With r2SCAN+rVV10, we obtain for substitutional nitrogen on the oxygen site (N_{O}) (site 2 of 2) in Ge2LuO8Ta in I-4 (on 1 of 16 sublattice sites) a net spin moment of the cell of 1 μB and a largest spin moment on one atom of 0.632 μB.
Calculations on Ag4HfMg5 in P4/mmm with DFT-HSE06 (remark: doubtful: it includes the strain energy of another functional's geometry) yield an energy of formation of -0.13 eV/atom.
Calculations on AsBiCa4O in Cmcm with DFT-r2SCAN yield a hole mass (harmonic mean over directions) of 0.274 m_e and an energy of mixing from Ca4Bi2O and Ca4As2O in the I4/mmm structure of 18.87 meV/atom.
Calculations on a (100)-oriented slab of BiHfMg (~11 Å thick ({110} of the parent tetragonal lattice), outermost Mg replaced by Al) with DFT-PBEsol yield a density of states within about 0.2 eV of the Fermi level of 0.486 states/eV per atom.
With DFT-HSE06, we obtain for CrCsI3 in Pbcn a computed gap between filled and empty levels of 1.512 eV and a largest spin moment on one atom of 3.813 μB. When CrCsI3 (β, Pbcn) is measured, the ordered moment is 3.16 μB (for Cr, 1.2 K, neutron diffraction).
Calculations on the Be2Se3Zn(010) surface in Cc (d_slab = 5.6 Å) with DFT-HSE06 yield a computed band gap of 3.01 eV.
With MACE-MPA-0 (machine-learned potential), we obtain for Ag3Cd2Pd4 in Immm a bulk modulus of 103 GPa.
Calculations on the Ta5W2(0001) surface in R-3m (d_slab = 6.5 Å) with r2SCAN+rVV10 yield a work function of 3.78 eV.
Calculations on the Au2BiCu2Sn(100) surface in I4mm (d_slab = 6.3 Å) with DFT-HSE06 (remark: doubtful: it includes the strain energy of another functional's geometry) yield a surface energy of 0.75 J/m2.
Calculations on the (10-10) surface of Li2IrSi3 in P63/mmc (4.3 Å film) with HSE12 yield a computed band gap of 0.00 eV. When bulk Li2IrSi3 (phase not stated) is measured, the band gap is 0 eV (a metal, no gap).
With DFT-HSE06, we obtain for substitutional selenium on the ruthenium site (Se_{Ru}) in O2Ru in Pa-3 (on 1 of 8 sublattice sites) a density of states within about 0.4 eV of the Fermi level of 0.230 states/eV per atom.
Calculations on a neutral Mg vacancy in MgRh2Si in Fm-3m (32-atom cell, from the pure elements) with AM05 (remark: doubtful: it includes the strain energy of another functional's geometry) yield a defect formation energy of 1.02 eV.
Calculations on the Pd2Y3(100) surface in P4/mbm (d_slab = 15.4 Å) with DFT-PBEsol yield a surface energy of 1.29 J/m2.
Calculations on a neutral thallium-on-lutetium antisite (Tl_{Lu}) (8-fold site) in Lu5Tl3 in P63/mcm (32-atom simulation cell) with GAM yield a density of states within about 0.4 eV of the Fermi level of 0.993 states/eV per atom.
With PBEsol+D3(BJ), we obtain for a (110)-oriented slab of CaO3Sn (~12 Å thick, indexed on the ordered crystal's axes, outermost Ca replaced by Pb) an ionization energy of 5.77 eV.
With DFT-PBEsol, we obtain for AlBi2In in I-42d a lowest optical phonon at the zone centre (negative if imaginary) of 26.23 cm⁻¹.
With mBEEF, we obtain for the Al3As3InSb(010) surface in Cm (d_slab = 10.4 Å) an electron affinity of 4.37 eV.
With r2SCAN+D3(BJ), we obtain for a 2D slab of MoSe4Zr in Cm (thickness 1 layer) an electron affinity of 5.63 eV.
Calculations on CrMg2S8Y3 in R-3m with r2SCAN+rVV10 yield a largest spin moment on one atom of 2.953 μB.
Calculations on Ge substituting for Sb (site 3 of 4) in Na3InSb2 in P21/c (1 in 16) with N12 yield a substitution energy of 1.14 eV.
Calculations on the Ba2MgSn6(11-20) surface in P-3m1 (d_slab = 10.4 Å) with vdW-DF yield a density of states within about 0.2 eV of the Fermi level of 0.446 states/eV per atom.
Calculations on substitutional cobalt on the rhodium site (Co_{Rh}) in L10 RhV (on 1 of 16 sublattice sites) with PET-OMat-S (machine-learned potential) yield a substitution energy of 0.55 eV.
With r2SCAN+SOC, we obtain for substitutional hafnium on the niobium site (Hf_{Nb}) in Fe2Nb8PdSb4 in C2 (on 1 of 16 sublattice sites) a density of states within about 0.4 eV of the Fermi level of 0.697 states/eV per atom.
Calculations on K substituting for Ca in BaSrCaFeO6 in F-43m (1 in 4) with HISS yield a net spin moment of the cell of 13 μB and a largest spin moment on one atom of 2.902 μB.
Calculations on Fe substituting for Sn in BaAg2SnSe3Te in P1 (1 in 4) with DFT-PBEsol (remark: doubtful: the moment doesn't fit the electron count, so bands are partly filled on this k-mesh) yield a net spin moment of the cell of 4.499 μB and a largest spin moment on one atom of 3.299 μB.
With DFT-PBEsol, we obtain for P substituting for O (site 2 of 2) in GeO2 in I-4 (1 in 24) a substitution energy of 4.10 eV.
With PET-OMAD-S (machine-learned potential), we obtain for AlGa3In2P6 in Cm a longitudinal speed of sound in a polycrystal of 5.232 km/s, a transverse speed of sound in a polycrystal of 2.874 km/s and an elastic Debye temperature of 340.9 K.
Calculations on the AlIn4N5(010) surface in Cm (d_slab = 5.1 Å) with r2SCAN+D3(BJ) yield a surface energy of 1.87 J/m2.
Calculations on InMg8 in I4/mmm with r2SCAN+SOC yield a density of states within about 0.4 eV of the Fermi level of 0.369 states/eV per atom.
With r2SCAN+D3(BJ), we obtain for the In4Sc4Y5(101) surface in I4/m (d_slab = 4.4 Å) a work function of 2.60 eV.
With r2SCAN+rVV10, we obtain for substitutional arsenic on the silicon site (As_{Si}) (site 1 of 5) in Co2NiSi5V in P3m1 (on 1 of 20 sublattice sites) a density of states within about 0.4 eV of the Fermi level of 0.236 states/eV per atom.
Calculations on Ba6Ni2OS7 in C2 with DFT-PBEsol yield a mean distance from O to its nearest neighbour of 1.806 Å and a mean distance from S to its nearest neighbour of 2.406 Å.